When the (101) facet of CrPt (#123) (film thickness 6.5 Å) is calculated with DFT-PBEsol (remark: not the ground state; doubtful), the net magnetization is 0.49 Bohr magnetons per atom. We ran SOGGA on a neutral B interstitial in Ga3BP4 (Amm2) (32-atom cell, from the pure elements) (remark: doubtful: it includes the strain energy of another functional's geometry) and found that its energy of formation is 1.47 eV. When Cs₂AgCuBr₆ (#139) is calculated with DFT (LDA) (remark: doubtful: it includes the strain energy of another functional's geometry), the formation enthalpy is -1.20 eV/atom. We ran DFT (r2SCAN) on Nb₂Ni₇ (#12) and found that its volume per atom is 11.9 A^3/atom. When a Pb_Ca center in Ca₂Ga₂O₅ (#46) (site fraction 1/8) is calculated with DFT (LDA) (remark: doubtful: it includes the strain energy of another functional's geometry), the substitutional energy is 4.71 eV. When Pb₃TeO₄I₂ (#38) is calculated with hybrid DFT (HSE06), the formation enthalpy is -1.03 eV/atom. When Nb₈MoRh₇ (#65) (dopants far apart) is calculated with DFT-PBEsol, the near-Fermi-level density of states (DOS, window half-width ≈ 0.4 eV) is 0.853 states/eV per atom. When a (101) film of Hf3Si2 (about 8 Å thick, with Zr for the outermost Hf) is calculated with hybrid DFT (HSE06), the calculated electronic band gap is 0.00 eV.